First-principles data

PbRu3O8 [Cmmm, orthorhombic], (001) in-plane biaxial strain of -0.5% | SevenNet-0 (machine-learned potential) | volume 12 Å³/atom
TiZn [Pm-3m, cubic], at p = 9 GPa | GGA-PBE | volume 14 Å³/atom
CoAuCu [P3m1, trigonal], at p = 7.5 GPa | GGA-PBEsol | volume 13 Å³/atom
CoNi2Al3 [P2/m, monoclinic] | GGA-PBE | volume 12 Å³/atom